[DFT-HSE06] Ti3Ni3InGa2 (Amm2): D(E) averaged from about 0.4 eV below to about 0.4 eV above E_F = 0.373 states/eV per atom, highest Γ-point phonon frequency of the simulation cell = 280.8 cm⁻¹
[DFT-r2SCAN] PtGe2 (Pnnm): D(E) averaged from about 0.4 eV below to about 0.4 eV above E_F = 0.362 states/eV per atom
[DFT (LDA)] LiCu3 (R-3m): D(E) averaged from about 0.4 eV below to about 0.4 eV above E_F = 0.285 states/eV per atom
[DFT-PBEsol] AuNiSn4 (P4/mmm): D(E) averaged from about 0.4 eV below to about 0.4 eV above E_F = 0.456 states/eV per atom, highest Γ-point phonon frequency of the simulation cell = 164.3 cm⁻¹
[r2SCAN+rVV10] Sc6CoNi3Zn2 (I4mm), (001) biaxial strain, ε = +1.6%: D(E) averaged from about 0.4 eV below to about 0.4 eV above E_F = 0.638 states/eV per atom, strain energy = 5.033 meV atom⁻¹, ⟨σ_∥⟩ (tension positive) = 3.042 GPa
[DFT-HSE06] Mg4Ag3PtSb4 (P-43m): D(E) averaged from about 0.4 eV below to about 0.4 eV above E_F = 0.150 states/eV per atom
[DFT (LDA)] A15 Nb3Au: D(E) averaged from about 0.4 eV below to about 0.4 eV above E_F = 1.133 states/eV per atom
[OFR2] NiSn (P63/mmc): D(E) averaged from about 0.4 eV below to about 0.4 eV above E_F = 0.505 states/eV per atom
[DFT-PBEsol] Si4Ge3C (Cm): D(E) averaged from about 0.4 eV below to about 0.4 eV above E_F = 0.102 states/eV per atom, highest Γ-point phonon frequency of the simulation cell = 712.8 cm⁻¹, enthalpy of mixing ΔH_mix from the C2/m end members SiGe and SiC = 149.1 meV atom⁻¹
[DFT-PBEsol] W8Al3C (P422): D(E) averaged from about 0.4 eV below to about 0.4 eV above E_F = 0.629 states/eV per atom, G_Hill = 109.3 GPa, Hill Young's modulus E_H = 287.8 GPa, highest Γ-point phonon frequency of the simulation cell = 579.5 cm⁻¹, ν_VRH = 0.316, longitudinal sound velocity v_l (polycrystalline) = 5.170 km s⁻¹
[LAK] Sr3Al2Se6 (I4/mmm): D(E) averaged from about 0.4 eV below to about 0.4 eV above E_F = 0.076 states/eV per atom
[DFT-PBEsol] CeFe2P2 (I4/mmm) (remark: doubtful): D(E) averaged from about 0.4 eV below to about 0.4 eV above E_F = 1.413 states/eV per atom
[r2SCAN+SOC] TaNb3Au (Cmmm): D(E) averaged from about 0.4 eV below to about 0.4 eV above E_F = 0.919 states/eV per atom
[DFT-PBEsol] In2AsSb (C2/m): D(E) averaged from about 0.4 eV below to about 0.4 eV above E_F = 0.491 states/eV per atom
[vdW-DF-cx] Ta9Sn2Pb (C2/m), biaxially strained by -3.6% in the (100) plane, cell otherwise fixed: D(E) averaged from about 0.4 eV below to about 0.4 eV above E_F = 0.633 states/eV per atom
[DFT-r2SCAN] alpha-Ti (P63/mmc): D(E) averaged from about 0.4 eV below to about 0.4 eV above E_F = 1.137 states/eV per atom
[DFT (LDA)] YNi4Ge (Cmmm): D(E) averaged from about 0.4 eV below to about 0.4 eV above E_F = 0.687 states/eV per atom
[DFT-HSE06] BaCa4Zn (P4/mmm): D(E) averaged from about 0.4 eV below to about 0.4 eV above E_F = 0.925 states/eV per atom
[PBEsol+SOC] Pt4Ni (I4/m): D(E) averaged from about 0.4 eV below to about 0.4 eV above E_F = 1.548 states/eV per atom, maximum spin magnetic moment on a single atom = 0.498 μB, max. abs. orbital moment on a single atom = 0.035 μB
[DFT-PBEsol] CuAu-I-type MnPd: D(E) averaged from about 0.4 eV below to about 0.4 eV above E_F = 0.546 states/eV per atom, maximum spin magnetic moment on a single atom = 3.706 μB [lab value: MnPd (CuAuI type, P4/mmm): ordered moment = 4.4 μB (for Mn, 298 K, neutron diffraction)]
[DFT-PBEsol] Sc6Bi2SbS3 (C2/m), uniaxial strain ∥ [010]: +0.8%: D(E) averaged from about 0.4 eV below to about 0.4 eV above E_F = 0.532 states/eV per atom, strain energy = 0.427 meV atom⁻¹, σ_uniaxial (tensile > 0) = 0.780 GPa
[DFT-PBEsol] Ta2VAlN2 (P4/nmm): D(E) averaged from about 0.4 eV below to about 0.4 eV above E_F = 0.417 states/eV per atom, G_Hill = 126.0 GPa, Hill Young's modulus E_H = 319.3 GPa, c11 = 418.9 GPa, c12 = 236.5 GPa, c13 = 144.2 GPa
[DFT-HSE06] Hf5Zr3S4 (Cm): D(E) averaged from about 0.4 eV below to about 0.4 eV above E_F = 0.251 states/eV per atom, enthalpy of mixing ΔH_mix from the P-3m1 end members Zr2S and Hf2S = 0.541 meV atom⁻¹
[TPSS] Nb6IrPt (Pm-3): D(E) averaged from about 0.4 eV below to about 0.4 eV above E_F = 0.907 states/eV per atom
[TM] Sc2Pb (P63/mmc): D(E) averaged from about 0.4 eV below to about 0.4 eV above E_F = 1.287 states/eV per atom
[DFT-r2SCAN] Co4Pd (C2/m): D(E) averaged from about 0.4 eV below to about 0.4 eV above E_F = 0.807 states/eV per atom, spin polarization near the Fermi level = -67.29 %, maximum spin magnetic moment on a single atom = 2.061 μB
[WC] TaNb3V4Al4 (Pmm2): D(E) averaged from about 0.4 eV below to about 0.4 eV above E_F = 0.888 states/eV per atom
[DFT (LDA)] NiSnGe (F-43m) (remark: doubtful): D(E) averaged from about 0.4 eV below to about 0.4 eV above E_F = 0.344 states/eV per atom
[WC] La5Si2O12 (C2/m): D(E) averaged from about 0.4 eV below to about 0.4 eV above E_F = 0.548 states/eV per atom
[DFT-PBEsol] In5GaP2Bi4 (C2), lattice fixed to that of In5GaAs2Bi4: D(E) averaged from about 0.4 eV below to about 0.4 eV above E_F = 0.130 states/eV per atom
[vdW-DF2] HfV2InC (P4/mmm): D(E) averaged from about 0.4 eV below to about 0.4 eV above E_F = 0.987 states/eV per atom
[DFT-PBEsol] CoNiAs (P4/nmm) (remark: doubtful: the average over energy may be far from the value at the Fermi level itself, and can even change the other way): D(E) averaged from about 0.4 eV below to about 0.4 eV above E_F = 0.615 states/eV per atom